Nb2PdTe6 (C2/m) by vdW-DF-cx => barrier to sliding 7.78 meV/Å², barrier to sliding, at the harder gap if there are two 7.78 meV/Å²